Calculated properties

At the PBE+D3(BJ) level, SSe2 (C2) shows a polycrystalline shear modulus in the Voigt-Reuss-Hill approximation of 14.85 GPa, a Hill-averaged Young's modulus of 36.48 GPa and a νH of 0.228.
At the PET-OMAD-S (machine-learned potential) level, Ir4Cd (R-3m) shows a polycrystalline shear modulus in the Voigt-Reuss-Hill approximation of 132.4 GPa, a Hill-averaged Young's modulus of 341.7 GPa, a single-crystal elastic constant C11 of 539.6 GPa, a single-crystal elastic constant C12 of 166.1 GPa, a single-crystal elastic constant C13 of 146.9 GPa and a single-crystal elastic constant C33 of 459.3 GPa.
According to MACE-MPA-0+D3(BJ) (machine-learned potential), S8Sn2TiZr (P2) has a polycrystalline shear modulus in the Voigt-Reuss-Hill approximation of 23.17 GPa, a Hill-averaged Young's modulus of 59.13 GPa and a νH of 0.276.
According to PET-OMAD-S (machine-learned potential), C4Ta3Zr (Pm-3m) has a polycrystalline shear modulus in the Voigt-Reuss-Hill approximation of 157.5 GPa, a Hill-averaged Young's modulus of 398.5 GPa, a mixing enthalpy with respect to Fm-3m ZrC and Fm-3m TaC of -23.05 meV atom⁻¹, a νH of 0.265, a longitudinal sound velocity vl (polycrystalline) of 6.271 km s⁻¹ and a transverse sound velocity vt of the polycrystalline aggregate of 3.544 km s⁻¹.